DFT results

δ-Al3Pd2 in P-3m1; DFT-r2SCAN (remark: not checked against measurements); contribution of open sheets to the total Fermi surface area: 74 %; contribution of closed hole sheets to the total Fermi surface area: 18 %; closed electron pocket share of the Fermi surface area: 8 %
Re2C in P63/mmc; DFT-r2SCAN (remark: not checked against measurements); contribution of open sheets to the total Fermi surface area: 57 %; closed electron pocket share of the Fermi surface area: 43 %
B31 rhodium monosilicide; DFT-r2SCAN (remark: not checked against measurements); contribution of open sheets to the total Fermi surface area: 57 %; contribution of closed hole sheets to the total Fermi surface area: 43 %
L12 Pd3Sc; DFT-r2SCAN (remark: not checked against measurements); contribution of open sheets to the total Fermi surface area: 78 %; contribution of closed hole sheets to the total Fermi surface area: 21 %